Computed values

Sr$_{3}$Pd$_{3}$Cu$_{2}$ (space group Cmcm) by DFT (r2SCAN) → interband contribution to ε$_{2}$ at 0.5 eV 53, interband contribution to ε$_{2}$ at 0.75 eV 34, interband contribution to ε$_{2}$ at 1 eV 19, interband contribution to ε$_{2}$ at 1.25 eV 18, interband contribution to ε$_{2}$ at 1.5 eV 15, interband contribution to ε$_{2}$ at 2 eV 12